DFT results

Q: What does r2SCAN + Kubo-Greenwood on PBEsol geometries give for titanium atoms randomly occupying silicon lattice sites in titanium monosilicide in Pnma (6.2 defects per 100 lattice sites, i.e. 12% of the Si sublattice, static lattice, directionally averaged) (remark: not checked against measurements; may be somewhat high, as the method gives the perfect crystal a resistivity too; the host has few or slow carriers, so it may be off severalfold; run without spin, though such a defect may be magnetic)?
A: The residual electrical resistivity is 169 uOhm cm and the specific residual resistivity of the defects ρ0/c is 27 μΩ cm per % of sites.